We ran r²SCAN with HSE06 band edges on WNi4 on diamond(111) (remark: this method failed its lab check) and found that its E<sub>c</sub> − E<sub>F</sub> at the interface is 4.45 eV and its E<sub>F</sub> − E<sub>v</sub> at the interface is 0.85 eV.
When a film of Hf<sub>2</sub>Si on β-Ga<sub>2</sub>O<sub>3</sub>(001) is calculated with r²SCAN with HSE06 band edges (remark: this method failed its lab check), the E<sub>c</sub> − E<sub>F</sub> at the interface is -0.12 eV and the E<sub>F</sub> − E<sub>v</sub> at the interface is 4.31 eV.
We ran r²SCAN+rVV10 with HSE06 band edges on the SnS<sub>2</sub> monolayer/ZrC(100) interface (remark: the sheet didn't stay whole; this method failed a lab check: a barrier's change between two contacts, against spectra) and found that its E<sub>c</sub> − E<sub>F</sub> at the interface is 0.206 eV and its E<sub>F</sub> − E<sub>v</sub> at the interface is 2.258 eV.
When the hexagonal WN(10-10)/orthorhombic LaOS(201) contact is calculated with r²SCAN+rVV10 with HSE06 band edges (remark: this method failed a lab check: a barrier's change between two metals on one substrate), the E<sub>c</sub> − E<sub>F</sub> at the interface is 1.51 eV and the E<sub>F</sub> − E<sub>v</sub> at the interface is 1.01 eV.
When MgTiO<sub>3</sub>(10−14) with an Ir(111) overlayer is calculated with r²SCAN+rVV10 with HSE06 band edges, the E<sub>c</sub> − E<sub>F</sub> at the interface is 1.48 eV.
We ran r²SCAN+rVV10 with HSE06 band edges on HfSiO<sub>4</sub>(100) with a RuAl(110) overlayer and found that its E<sub>c</sub> − E<sub>F</sub> at the interface is 2.59 eV.
We ran r²SCAN+rVV10 with HSE06 band edges on the inverse perovskite Ti<sub>3</sub>InN(100)/zinc-blende AgI(100) contact (remark: this method failed a lab check: a barrier's change between two metals on one substrate) and found that its E<sub>c</sub> − E<sub>F</sub> at the interface is 0.45 eV and its E<sub>F</sub> − E<sub>v</sub> at the interface is 1.83 eV.
When TiCr2 on AlGaN2(0001) is calculated with r²SCAN with HSE06 band edges (remark: this method failed its lab check), the E<sub>c</sub> − E<sub>F</sub> at the interface is 1.08 eV and the E<sub>F</sub> − E<sub>v</sub> at the interface is 3.10 eV.